Simulation summary

Calculations on diamond-structure Si (Fd-3m) in which Al replaces 1.85% of the atoms (N_Al = 9.2×10²⁰ cm⁻³) (periodic array of neutral dopants, at the undoped r2SCAN lattice) with DFT (r2SCAN) (remark: not checked against measurements) yield a change in the Fermi level's distance below the VBM on including SOC (rigid bands of the undoped host holding as many holes) of 0.015 eV. With DFT (r2SCAN), we obtain for β-Ga2O3 (C2/m) with Si on 4.17% of the Ga sites (1.6×10²¹ cm⁻³) (periodic array of neutral dopants, site beside 4 O, at the undoped r2SCAN lattice, site symmetry m) (remark: not checked against measurements) a Δ(EF − E_CBM) on switching on spin-orbit coupling for the pristine host in the rigid-band approximation (RBA) at the same n-type carrier density of 0.000 eV. With DFT (r2SCAN), we obtain for phosphorus-doped 4H-SiC (P6_3mc) containing 1.3×10²¹ cm⁻³ of substitutional P_C (2.78% of that sublattice) (periodic array of neutral dopants, site beside 4 Si (hexagonal), at the undoped r2SCAN lattice, site symmetry 3m) (remark: not checked against measurements; another form is close in energy, and other methods may prefer it) a Δ(EF − E_CBM) on switching on spin-orbit coupling for the pristine host in the rigid-band approximation (RBA) at the same n-type carrier density of 0.000 eV. Calculations on SiGe (F-43m) with B on 6.25% of the Ge sites (1.5×10²¹ cm⁻³) (ordered alloy, periodic array of neutral dopants, at the undoped r2SCAN lattice) with DFT (r2SCAN) (remark: not checked against measurements) yield a change in the Fermi level's distance below the VBM on including SOC (rigid bands of the undoped host holding as many holes) of 0.056 eV. Calculations on zinc-blende SiC (3C, F-43m) with 6.25% B substitution on the C sublattice (3.0×10²¹ dopants/cm³) (periodic array of neutral dopants, at the undoped r2SCAN lattice) with DFT (r2SCAN) (remark: not checked against measurements) yield a change in the Fermi level's distance below the VBM on including SOC (rigid bands of the undoped host holding as many holes) of 0.005 eV. With r²SCAN on r²SCAN+rVV10 geometries, we obtain for 2H-WSe2:Ta (P63/mmc, 12.5% W-site substitution, [Ta] = 2.0×10²¹ cm⁻³) (bulk layered crystal, periodic array of neutral dopants, at the undoped r2SCAN+rVV10 lattice) (remark: not checked against measurements) a change in the Fermi level's distance below the VBM on including SOC (rigid bands of the undoped host holding as many holes) of -0.028 eV. Calculations on ZnO (P63mc) with Ga on 6.25% of the Zn sites (2.6×10²¹ cm⁻³) (periodic array of neutral dopants, at the undoped r2SCAN lattice) with DFT (r2SCAN) (remark: not checked against measurements) yield a Δ(EF − E_CBM) on switching on spin-orbit coupling for the pristine host in the rigid-band approximation (RBA) at the same n-type carrier density of 0.000 eV. With DFT (r2SCAN), we obtain for GaN (P63mc) with Si on 2.78% of the Ga sites (1.2×10²¹ cm⁻³) (periodic array of neutral dopants, at the undoped r2SCAN lattice) (remark: not checked against measurements) a Δ(EF − E_CBM) on switching on spin-orbit coupling for the pristine host in the rigid-band approximation (RBA) at the same n-type carrier density of 0.000 eV. Calculations on Ge-doped InAs (F-43m, 6.25% of As sites substituted, 1.1×10²¹ cm⁻³) (periodic array of neutral dopants, at the undoped r2SCAN+rVV10 lattice) with DFT (r2SCAN) (remark: not checked against measurements) yield a change in the Fermi level's distance below the VBM on including SOC (rigid bands of the undoped host holding as many holes) of 0.102 eV. With DFT (r2SCAN), we obtain for diamond-structure Ge (Fd-3m) in which P replaces 1.85% of the atoms (N_P = 8.1×10²⁰ cm⁻³) (periodic array of neutral dopants, at the undoped r2SCAN lattice, conduction band edge taken at L) (remark: not checked against measurements) a Δ(EF − E_CBM) on switching on spin-orbit coupling for the pristine host in the rigid-band approximation (RBA) at the same n-type carrier density of 0.000 eV. With DFT (r2SCAN), we obtain for GaN (P63mc) with Cd on 2.08% of the Ga sites (9.2×10²⁰ cm⁻³) (periodic array of neutral dopants, at the undoped r2SCAN lattice) (remark: not checked against measurements) a change in the Fermi level's distance below the VBM on including SOC (rigid bands of the undoped host holding as many holes) of 0.002 eV. With DFT (r2SCAN), we obtain for 3C-SiC (F-43m) with P on 0.926% of the C sites (4.5×10²⁰ cm⁻³) (periodic array of neutral dopants, at the undoped r2SCAN lattice) (remark: not checked against measurements) a Δ(EF − E_CBM) on switching on spin-orbit coupling for the pristine host in the rigid-band approximation (RBA) at the same n-type carrier density of -0.001 eV. With DFT (r2SCAN), we obtain for I-doped β-Ga2O3 (C2/m, 2.78% of O sites substituted, 1.6×10²¹ cm⁻³) (periodic array of neutral dopants, site beside 3 Ga (1 of them tetrahedral), at the undoped r2SCAN lattice) (remark: not checked against measurements; forms that distort the whole host were lower) a Δ(EF − E_CBM) on switching on spin-orbit coupling for the pristine host in the rigid-band approximation (RBA) at the same n-type carrier density of 0.000 eV. Calculations on GaAs (F-43m) with Be on 3.12% of the Ga sites (6.9×10²⁰ cm⁻³) (periodic array of neutral dopants, at the undoped r2SCAN lattice) with DFT (r2SCAN) (remark: not checked against measurements) yield a change in the Fermi level's distance below the VBM on including SOC (rigid bands of the undoped host holding as many holes) of 0.097 eV. Calculations on zinc-blende SiC (3C, F-43m) with 3.12% N substitution on the C sublattice (1.5×10²¹ dopants/cm³) (periodic array of neutral dopants, at the undoped r2SCAN lattice) with DFT (r2SCAN) (remark: not checked against measurements) yield a Δ(EF − E_CBM) on switching on spin-orbit coupling for the pristine host in the rigid-band approximation (RBA) at the same n-type carrier density of 0.000 eV. With DFT (r2SCAN), we obtain for the Ia-3 phase of In2O3 in which fluorine substitutes for 4.17% of the oxygen atoms (1.9×10²¹ dopants per cm³) (periodic array of neutral dopants, at the undoped r2SCAN lattice) (remark: not checked against measurements) a Δ(EF − E_CBM) on switching on spin-orbit coupling for the pristine host in the rigid-band approximation (RBA) at the same n-type carrier density of -0.002 eV. Calculations on Zr-doped β-Ga2O3 (C2/m, 1.67% of Ga sites substituted, 6.3×10²⁰ cm⁻³) (periodic array of neutral dopants, site beside 6 O, at the undoped r2SCAN lattice) with DFT (r2SCAN) (remark: not checked against measurements) yield a Δ(EF − E_CBM) on switching on spin-orbit coupling for the pristine host in the rigid-band approximation (RBA) at the same n-type carrier density of 0.000 eV. Calculations on InAs (F-43m) with Ge on 1.56% of the As sites (2.8×10²⁰ cm⁻³) (periodic array of neutral dopants, at the undoped r2SCAN+rVV10 lattice) with DFT (r2SCAN) (remark: not checked against measurements) yield a change in the Fermi level's distance below the VBM on including SOC (rigid bands of the undoped host holding as many holes) of 0.083 eV. With DFT (r2SCAN), we obtain for the P-4m2 phase of Si3Ge with boron substituted for 0.694% of its silicon atoms (2.5×10²⁰ dopants per cm³) (ordered alloy, periodic array of neutral dopants, site beside 4 Si, at the undoped r2SCAN lattice, site symmetry -42m) (remark: not checked against measurements; another form is close in energy, and other methods may prefer it) a change in the Fermi level's distance below the VBM on including SOC (rigid bands of the undoped host holding as many holes) of 0.035 eV. With DFT (r2SCAN), we obtain for SiGe (F-43m) with Ga on 6.25% of the Ge sites (1.5×10²¹ cm⁻³) (ordered alloy, periodic array of neutral dopants, at the undoped r2SCAN lattice) (remark: not checked against measurements) a change in the Fermi level's distance below the VBM on including SOC (rigid bands of the undoped host holding as many holes) of 0.056 eV. With DFT (r2SCAN), we obtain for Hf-doped β-Ga2O3 (C2/m, 8.33% of Ga sites substituted, 3.2×10²¹ cm⁻³) (periodic array of neutral dopants, site beside 6 O, at the undoped r2SCAN lattice) (remark: not checked against measurements) a Δ(EF − E_CBM) on switching on spin-orbit coupling for the pristine host in the rigid-band approximation (RBA) at the same n-type carrier density of 0.000 eV. With DFT (r2SCAN), we obtain for heavily bismuth-doped germanium (Fd-3m, 3.12% of sites substituted, 1.4×10²¹ cm⁻³) (periodic array of neutral dopants, at the undoped r2SCAN lattice, conduction band edge taken at L) (remark: not checked against measurements) a Δ(EF − E_CBM) on switching on spin-orbit coupling for the pristine host in the rigid-band approximation (RBA) at the same n-type carrier density of 0.000 eV. With DFT (r2SCAN), we obtain for Hf-doped β-Ga2O3 (C2/m, 2.5% of Ga sites substituted, 9.5×10²⁰ cm⁻³) (periodic array of neutral dopants, site beside 6 O, at the undoped r2SCAN lattice) (remark: not checked against measurements) a Δ(EF − E_CBM) on switching on spin-orbit coupling for the pristine host in the rigid-band approximation (RBA) at the same n-type carrier density of 0.000 eV. Calculations on diamond-structure Ge (Fd-3m) in which Te replaces 1.56% of the atoms (N_Te = 6.8×10²⁰ cm⁻³) (periodic array of neutral dopants, at the undoped r2SCAN lattice, conduction band edge taken at L) with DFT (r2SCAN) (remark: not checked against measurements) yield a Δ(EF − E_CBM) on switching on spin-orbit coupling for the pristine host in the rigid-band approximation (RBA) at the same n-type carrier density of 0.000 eV.